Calculated properties

The (10-10) surface plane of hexagonal TaNbInC (P-6m2) (top layer In (out of Ta2In), then 2 Nb (out of Nb2In) and 2 C) was studied in r2SCAN, where its work function equals 3.98 eV.
The (001) surface plane of tetragonal PbTe3 (P4/mmm) (top layer PbTe, then 2 Te and, on the other side, top layer 2 Te, then PbTe) was studied in r²SCAN+rVV10, where its mean surface energy equals 0.36 J/m² and its mean tensile surface stress averaged over directions equals 1.1 N/m.
A Sb_Se center in cubic RhPSe (P2_13) was studied in r²SCAN with HSE06 band edges, where its transition level above valence band (0/-1) equals 0.01 eV and its transition level below conduction band (0/-1) equals 1.84 eV.
Within HSE06, In hopping between interstitial positions in wurtzite ZnO (+3 charge state) (remark: r2SCAN's barrier changed by +0.34 eV from the smaller supercell to the larger, so it may not be converged in the cell's size) is found to have a migration barrier (within the (0 0 1) plane) of 1.45 eV.
The (110) surface plane of monoclinic BiS2 (C2/m) (top layer Bi, then S, from the bulk band edges) was studied in HSE06, where its ionization energy equals 5.41 eV.
rhombohedral TlAgO2 (R-3m) was studied in r2SCAN, where its states at Fermi level with spin-orbit coupling equals 0.13 per eV per atom.
Within HSE06, the (001) surface plane of monoclinic Sb2S3 (C2/m) (top layer S, then Sb, from the bulk band edges) is found to have an ionization energy of 6.14 eV.
Within r²SCAN+rVV10, the (001) surface plane of orthorhombic CsTmZnTe3 (Cmcm) (top layer half a layer of CsZnTe, then Te) (remark: 4f levels left out) is found to have a calculated gap at face of 1.72 eV.
Within r²SCAN+rVV10 with HSE06 band edges, an As_S center in monoclinic PtP2S6 (C2) (Wyckoff 4c, x = 0.24, y = 0.16, z = 0.24) is found to have a unpaired electrons (charge +1) of 0.00, a unpaired electrons (charge 0) of 1, a unpaired electrons (charge -1) of 0.00 and a unpaired electrons (charge -3) of 0.00.
The (10-11) surface plane of trigonal Sr3Cu2Zn2As4 (P-3m1) (top layer Sr (out of SrAs), then Cu, As (out of SrAs) and As) was studied in r2SCAN, where its surface energy equals 0.91 J/m2.
A neutral V_Fe center in hexagonal FeNiP (P-62m) (Fe-rich conditions) was studied in r2SCAN, where its unrelaxed formation energy equals 0.19 eV and its change of net moment equals 2.4 μB.
Within r2SCAN, the (10-1) surface plane of monoclinic SrO2 (C2/c) (top layer O, then Sr, from the bulk band edges) is found to have an electron affinity of 1.22 eV.
CaLaBiFeO6 (Pc) was studied in r2SCAN, where its net magnetic moment equals 0.41 μB/atom.
Within r²SCAN with HSE06 band edges, a Ni_i center in rock-salt MgO (remark: further charges may be stable) is found to have an emission width at 300 K (hole capture at charge 0) of 0.80 eV.
The (001) surface plane of monoclinic AgInGa4Te8 (C2) (top layer half a layer of Te, then Te and AgGa, from the bulk band edges) was studied in HSE06, where its electron affinity equals 5.06 eV.
A neutral V_Mg center in tetragonal ordered MgTe0.2Se0.8 (I-4m2) (in the magnesium-rich limit, 4e position at fractional coordinates 0, 0, 0.19) was studied in r²SCAN+rVV10, where its change of net moment equals 0.0 μB.